Computed values

| compound | symmetry | system | theory | result | observed |
|---|---|---|---|---|---|
| orthorhombic In2ZnCu2S5 | C222_1 | - | DFT-r2SCAN | calculated density 4.63 g/cm³; energy relative to the most stable decomposition products 3 meV atom⁻¹; atomization energy per atom 3.59 eV atom⁻¹ | - |
| tetragonal AlFe6Ge | P4/mmm | - | DFT-r2SCAN | calculated density 7.45 g/cm³; energy relative to the most stable decomposition products 32 meV atom⁻¹; atomization energy per atom 4.53 eV atom⁻¹; DOS at the Fermi level 0.55 per eV per atom | - |
| Pd5Al2Si | Pnma | no spin | DFT-r2SCAN | calculated density 8.96 g/cm³; atomization energy per atom 4.81 eV atom⁻¹; DOS at the Fermi level 0.353 per eV per atom | - |
| orthorhombic Ga4Sr3 | Immm | - | DFT-r2SCAN | calculated density 4.46 g/cm³; energy relative to the most stable decomposition products 13 meV atom⁻¹; atomization energy per atom 2.92 eV atom⁻¹; DOS at the Fermi level 0.59 per eV per atom | - |
| NaNbO2F2 | P21/c | - | r²SCAN+rVV10 | calculated density 3.99 g/cm³; energy relative to the most stable decomposition products -19 meV atom⁻¹; atomization energy per atom 5.67 eV atom⁻¹ | - |
| monoclinic Al15Fe9O32 | C2/m | - | DFT-r2SCAN | calculated density 4.35 g/cm³; energy relative to the most stable decomposition products 50 meV atom⁻¹; atomization energy per atom 5.99 eV atom⁻¹ | - |
| orthorhombic Ga2Mg3O6 | Pmc2_1 | - | DFT-r2SCAN | calculated density 4.88 g/cm³; energy relative to the most stable decomposition products 85 meV atom⁻¹; atomization energy per atom 5.05 eV atom⁻¹ | - |
| tetragonal MnHg8Cu8Ag8Ge7S32 | I-4 | - | DFT-r2SCAN | calculated density 5.53 g/cm³; energy relative to the most stable decomposition products 23 meV atom⁻¹; atomization energy per atom 3.19 eV atom⁻¹; DOS at the Fermi level 0.14 per eV per atom | - |
| damiaoite (In2Pt) | - | - | DFT-r2SCAN | calculated density 10.74 g/cm³; energy relative to the most stable decomposition products -51 meV atom⁻¹; atomization energy per atom 4.09 eV atom⁻¹; DOS at the Fermi level 0.37 per eV per atom | density = 10.94 g/cm³ (damiaoite) |
| NaCu7Ga8O16 | P1 | - | DFT-r2SCAN | calculated density 5.49 g/cm³; energy relative to the most stable decomposition products 154 meV atom⁻¹; atomization energy per atom 4.44 eV atom⁻¹ | - |
| monoclinic In3Au4Li2 | C2/m | - | DFT-r2SCAN | calculated density 11.44 g/cm³; energy relative to the most stable decomposition products 72 meV atom⁻¹; atomization energy per atom 3.04 eV atom⁻¹; DOS at the Fermi level 0.29 per eV per atom | - |
| Gd3SnO | Pnma | - | DFT-r2SCAN | calculated density 8.74 g/cm³; energy relative to the most stable decomposition products 94 meV atom⁻¹; atomization energy per atom 5.23 eV atom⁻¹; DOS at the Fermi level 0.48 per eV per atom | - |
| monoclinic FeCH3PO3·H2O | P2_1 | - | r²SCAN+rVV10 | calculated density 2.41 g/cm³; energy relative to the most stable decomposition products 44 meV atom⁻¹; atomization energy per atom 4.44 eV atom⁻¹ | - |
| tetragonal Ru3V2Mg | P4/mmm | - | DFT-r2SCAN | calculated density 8.55 g/cm³; energy relative to the most stable decomposition products -37 meV atom⁻¹; atomization energy per atom 5.35 eV atom⁻¹; DOS at the Fermi level 0.44 per eV per atom | - |
| Sc6GeS5 | C2/m | - | DFT-r2SCAN | calculated density 3.81 g/cm³; energy relative to the most stable decomposition products 7 meV atom⁻¹; atomization energy per atom 5.51 eV atom⁻¹; DOS at the Fermi level 0.43 per eV per atom | - |
| SnV2C MAX phase | - | - | DFT-r2SCAN | calculated density 7.14 g/cm³; energy relative to the most stable decomposition products 44 meV atom⁻¹; atomization energy per atom 5.44 eV atom⁻¹; DOS at the Fermi level 0.56 per eV per atom | - |